Simulation summary

Task: estimate the PBE result for Co2VGa (space group Fm-3m).
Answer: max. atomic moment 0.95 μB, saturation magnetization 0.49 T, absolute spin polarisation at the Fermi level 99 % and energy change from FM to the most stable non-FM ordering 76 meV per magnetic atom
When it is measured, the saturation moment per atom is 0.487 μB (at 4.2 or 5 K).

Q: What does HSE06 give for KCaAs (space group F-43m)?
A: The calculated smallest valence-to-conduction band separation at the same k-point is 2.17 eV, the volumetric mass density is 2.58 g/cm^3 and the formation energy ΔEcp relative to the most competing phases is 169 meV/atom.

Task: estimate the r²SCAN result for MgFeCrO4 (space group P4122).
Answer: volumetric mass density 4.54 g/cm^3, formation energy ΔEcp relative to the most competing phases -9 meV/atom and cohesive energy Ec 5.40 eV/atom

Task: estimate the r2SCANh result for SrAcCuH6 (space group Cm).
Answer: calculated energy gap 1.54 eV